Simulation summary

Formula & Space group & Case & Theory & Remark & Si-29 contact hyperfine constant [MHz] & ²⁹Si anisotropic hyperfine parameter b (with A∥ = a + 2b) [MHz] \\
\hline
diamond cubic elemental silicon & - & pair made of Sb at a substitutional site and C in an interstitial position, charge 0, spin 1/2, about Cs symmetry, nucleus: Si with 3 Si at 2.35 to 2.37 Å and 1 Sb at 2.66 Å, 5.86 Å from the atom with the most spin & r2SCAN on HSE06 geometries & the isotropic part lacks core polarization & -99.8 & -11.2 \\
4H-SiC & P63mc & O on C's site next to interstitial H, 4H polytype, charge 0, spin 1/2, on the quasi-cubic site of C, about C1 symmetry, nucleus: Si with 4 C at 1.88 to 1.89 Å, 2.96 Å from the atom with the most spin & r2SCAN on HSE06 geometries & this charge is never the stable one; rough, as it's sensitive to the k-mesh; the isotropic part lacks core polarization & -20.2 & -2.25 \\
quartz (silicon(IV) oxide) & P3$_2$21, #154 & substitutional Zn impurity at the Si site, charge -1, spin 1/2, about C2 symmetry, nucleus: Si with 4 O at 1.58 to 1.63 Å, 1.58 Å from the atom with the most spin, mean of 2 alike & PBEsol on HSE06 geometries & the isotropic part lacks core polarization & 8.97 & -0.64 \\